With PBE+D3(BJ), we obtain for SnNbS4 in #164 a lattice constant a of 3.503 Å and a lattice constant c of 11.47 Å.

Calculations on substitutional Zr on the Ti site (site 1 of 2) in AlNi2Ti2Sb in #160 (1 of 8 replaced) with PBEsol yield a substitution energy of -0.20 eV.